r²SCAN+rVV10 gives the reaction Ru(tmm)(CO)3 → Ru(tmm)(CO)2* + CO* (Ru(tmm)(CO)3 = tricarbonyl(trimethylenemethane)ruthenium) at a full inhibitor layer of methanesulfonic acid (bound by MeSO3H → CH3SO3* + ½ H2; 5.6 per nm²), less one molecule per cell, on TiN (100), bare (in-plane cell area 1.78 nm²) (remark: its electronic state is in doubt) a Bader charge of the reacting Ti atom at the transition state of 1.90 e, a Bader charge of the reacting Ru atom at the transition state of 0.86 e and a Bader charge of the reacting C atom at the transition state of 1.22 e.